[Hf(C2O4)(OH)4]²⁻(aq), octahedral, singlet, ligand bound by 2 carboxyl O; ligand, in any protonation state: oxalate; B3LYP-D4/C-PCM with 12 explicit outer waters; avg. d(Hf–O_carboxyl) 2.239 angstrom; ⟨r(Hf–OOH)⟩ 2.068 angstrom; no. of H-bonds donated to outer H₂O 4; number of hydrogen bonds accepted from outer-sphere water molecules 11
aqueous [Hf(C2H4NO2)(OH)4]⁻, octahedral, singlet, ligand bound by 1 amine N and 1 carboxyl O; ligand, in any protonation state: glycinate; B3LYP-D4/C-PCM with 12 explicit outer waters; avg. d(Hf–O_carboxyl) 2.221 angstrom; dav(Hf–N_amine) 2.390 angstrom; ⟨r(Hf–OOH)⟩ 2.064 angstrom; no. of H-bonds donated to outer H₂O 5; number of hydrogen bonds accepted from outer-sphere water molecules 9
[Hf(C6H5O7)(OH)3]²⁻(aq), octahedral, singlet, ligand bound by 1 alcohol OH and 2 carboxyl O, protonated at coordinated alcohol O; ligand, in any protonation state: citrate; B3LYP-D4/C-PCM with 12 explicit outer waters; avg. d(Hf–O_carboxyl) 2.194 angstrom; mean bond length from Hf to the ligand's alcohol OH 2.303 Å; ⟨r(Hf–OOH)⟩ 2.018 angstrom; no. of H-bonds donated to outer H₂O 1; number of hydrogen bonds accepted from outer-sphere water molecules 11